DFT results

Within DFT (r2SCAN), a freestanding [100]-oriented nanowire, 1.7 nm in diameter, of tungsten (W) (#229) (longitudinal transport at 300 K, 45 atoms per period, from projections onto atom-centered spheres) (remark: the k-mesh may miscount a channel) is found to have a G_undercoordinated/G_total (ballistic) of 71.0 %.

Within CCSD(T)//ωB97X-D3(BJ), the gas-phase dissociation Rh(C4H6) → Rh + 1,3-C4H6 (ligand: butadiene) (remark: not checked against measurements; some of this molecule's thresholds have a large triples correction; a ground state's spin is unsure; an atom's spin-orbit lowering may be too small) is found to have a ΔE_diss(0 K) of 2.15 eV.

Al 5-mer on clean Ge(100) reconstructed p(2×2) with buckled dimers (lowest-energy isomer identified, without surface reaction) was studied in r2SCAN+rVV10 (remark: this method missed its lab check; a much lower form may have been missed; rests on an intact structure that is metastable against reacting with the surface; the flat form isn't level), where its −E_form per atom of the adsorbed cluster, relative to isolated adatoms (positive = stable) equals 0.55 eV, its ΔE per atom relative to bulk metal equals 0.18 eV, its binding energy per atom relative to free atoms (positive = bound) equals 3.56 eV and its E_3 + E_2 − E_N (adsorbed clusters, N the total number of atoms) equals -0.25 eV.

InCl3 + BH3 → InHCl2 + BH2Cl (gas-phase ligand exchange) was studied in collision theory for hard spheres 5 Å across (remark: not checked against measurements; no saddle was found, and the real rate may be far lower), where its base-10 logarithm of an upper limit to the limiting high-pressure rate constant k_∞ in cm³ molecule⁻¹ s⁻¹ at 100 °C equals -9.2, its base-10 logarithm of an upper limit to the limiting high-pressure rate constant k_∞ in cm³ molecule⁻¹ s⁻¹ at 200 °C equals -9.2, its base-10 logarithm of an upper limit to the limiting high-pressure rate constant k_∞ in cm³ molecule⁻¹ s⁻¹ at 300 °C equals -9.1 and its base-10 logarithm of an upper limit to the limiting high-pressure rate constant k_∞ in cm³ molecule⁻¹ s⁻¹ at 400 °C equals -9.1.

Within RPBE-D3//r2SCAN+rVV10, CoCp(CO)2 adsorbed on β-Si3N4(0001) with 6.0 NH2 and 6.0 NH per nm² (coverage 0.67 per nm², intact) (remark: not checked against measurements) is found to have an E_ad (negative values indicate attraction to the surface) of -0.58 eV.

Within ωB97M-V/SMD//B3LYP-D4, the fourth transition state in the aqueous cleavage of the Si-O bond of SiF3-OSi(OH)3 (a cluster model of SiO2) by water (helped by NH4⁺) (3 further explicit waters, etchant at 1 mol/L, associative path; at this point: Si-O breaks) is found to have a Si-O WBO (bond to leaving group) of 0.24, a net atomic charge of the silicon centre from intrinsic atomic orbitals of 2.06 e and an IAO charge q(O) of the leaving atom of -0.87 e.

Within RPBE, the Σ3 (11-1)/(-1-15)[1-10] asymmetric tilt grain boundary in bcc Nb (remark: not checked against measurements; the work of separation may be too high) is found to have a work of separation per unit area of 3.98 J/m2.

vacancy–impurity complex In_B–V_N in 2D h-BN (free-standing monolayer) was studied in hybrid DFT (HSE06) (remark: such values missed their lab check), where its E(0/+1) - E_VBM equals 1.55 eV, its ε(+1/0) − E_vac equals -5.02 eV, its E(-1/0) - E_VBM equals 3.45 eV and its ε(0/-1) − E_vac equals -3.11 eV.

H_i-Mn_Ga in alpha-gallium nitride (charge +1, Cs symmetry, local vibrational mode: the 3rd highest of 4) was studied in DFT (r2SCAN) (remark: may lie within the host's longitudinal optical band), where its fractional contribution of the defect's hydrogen atom to the kinetic energy of the mode equals 0.27, its modal KE fraction (N neighbour, 1.02 Å from defect H) equals 0.18, its fraction of the mode's kinetic energy on a nearby N atom (larger contribution of 2 such atoms) equals 0.14, its modal KE fraction (nearby N, lower value of 2) equals 0.11, its squared amplitude of the normalized mass-weighted eigenvector on a Mn atom 1.92 Å from the defect H equals 0.05 and its tilt of the defect H atom's oscillation direction away from the c-axis equals 87 °.

Within LC-ωPBE-D3(BJ)/SMD//B3LYP-D4, the aqueous cleavage of the Si-Cl bond of Si(OSiH3)(OH)2-Cl (a cluster model of SiO2 with leftover Cl) by HF (associative attack at 1 molar etchant, with 3 more water molecules included explicitly) (remark: this method missed its lab check) is found to have a reactant-complex free energy at 25 °C, referenced to the free reactants of 19.7 kJ/mol, a Gibbs activation energy ΔG‡ of TS1 measured from the separate reactants (2 H transfers with formation of the Si-F bond, 25 °C) of 45.2 kJ/mol, a Gibbs free energy change for forming the intermediate adduct from the separated reactants at 25 °C of 24.6 kJ/mol, a G_rel(TS2) at 25 °C (Si–Cl bond rupture, isolated reactants = 0) of 27.3 kJ/mol and a ΔG of the product complex vs. separated reactants (25 °C) of -23.2 kJ/mol.

a 3-atom Cu cluster on fluorinated α-Al2O3(0001), with 15.3 bridging F per nm² (unreacted with the surface) was studied in r2SCAN+rVV10 (remark: this method missed its lab check), where its energy of the heaped or upright form less the flat-lying form equals -0.20 eV.

Within optB88-vdW//r2SCAN+rVV10, the reaction [C4H9O3P]H* + MoF6 → [C4H9O3P]MoF5* + HF at a full inhibitor layer of butylphosphonic acid (bound by BuPO3H2 → PC4H10O3* + ½ H2; 5.6 per nm²), less one molecule per cell, on bare TiN(100) surface (1.78 nm² periodic slab model) (remark: not checked against measurements; other bonds change too) is found to have a reaction energy including product desorption, relative to the separated reactants of -1.75 eV.